DFT results

Crystal, Symmetry, System, Functional, Result
rhombohedral KRhTe2 (potassium rhodium telluride), No. 160, "(11-20) slab, 6.1 Å slab", r²SCAN, ionisation energy 3.52 eV
monoclinic LaY2ScO6 (lanthanum yttrium scandium oxide), No. 8, -, GGA-PBEsol, hole effective mass m_h* harmonically averaged over directions 1.078 mₑ